Calculated properties

When MgSiO3 post-perovskite (Cmcm) is calculated with r2SCAN+rVV10, the theoretical widest gap in the density of states around E_F is 6.064 eV and the theoretical gap between the highest occupied and lowest unoccupied levels is 6.064 eV. In experiments on MgSiO3 (enstatite, Pbca), the band gap is 8.8 eV (300 K, normal-incidence specular reflectance). We ran r²SCAN on Ge substituting for Al in AlB2P3 (Pmm2) (1 in 8) and found that its theoretical widest gap in the density of states around E_F is 0.401 eV and its theoretical gap between the highest occupied and lowest unoccupied levels is 0.000 eV. We ran GGA-PBEsol on a neutral vacant manganese site in a sheet of Mn2GeI6 (supercell size: 36 atoms) (remark: not the ground state) and found that its theoretical widest gap in the density of states around E_F is 1.221 eV and its theoretical gap between the highest occupied and lowest unoccupied levels is 0.000 eV. We ran DD-RSH-CAM on a neutral vacant lithium site (6-fold site) in Li4RuH6 (R-3c) (supercell size: 44 atoms) (remark: doubtful) and found that its theoretical widest gap in the density of states around E_F is 2.439 eV.